Calculated properties

Formula & Space group & System & Theory & Remark & Result \\
\hline
tetragonal NbW$_2$Mo$_4$ & I4mm, no. 107 & - & HISS & - & density of states within about 0.2 eV of the Fermi level 0.262 states/eV per atom \\
tetragonal SrMg$_2$PtGa(100) slab & I4mm, no. 107 & film thickness 8.7 Å & MVS & - & density of states within about 0.2 eV of the Fermi level 0.511 states/eV per atom \\
orthorhombic Co$_5$Ag$_3$(100) slab & Imm2, no. 44 & film thickness 6.6 Å & DFT-PBEsol & - & density of states within about 0.2 eV of the Fermi level 1.144 states/eV per atom; spin polarisation near the Fermi level -69.71 %; largest spin moment on one atom 1.923 μB \\
tetragonal Rh$_4$Ni$_3$Ge & I4/mmm, no. 139 & - & PBEsol+SOC & - & density of states within about 0.2 eV of the Fermi level 1.394 states/eV per atom; largest spin moment on one atom 0.354 μB; largest orbital moment on one atom, in size 0.028 μB \\
rhombohedral Mg$_3$Y$_4$Bi & R$\bar{3}$m, no. 166 & - & HSE12s & - & density of states within about 0.2 eV of the Fermi level 0.631 states/eV per atom \\
orthorhombic Y$_2$FeNiGe$_4$(010) slab & Amm2, no. 38 & film thickness 8.2 Å & DFT-PBEsol & - & density of states within about 0.2 eV of the Fermi level 0.653 states/eV per atom \\
Au4AgSn & C2/m & (100) surface, 9.6 Å film & r²SCAN+SOC & doubtful & density of states within about 0.2 eV of the Fermi level 0.299 states/eV per atom \\
monoclinic Ti$_4$Mo & P2$_1$/m, no. 11 & - & vdW-DF-cx & - & density of states within about 0.2 eV of the Fermi level 1.351 states/eV per atom \\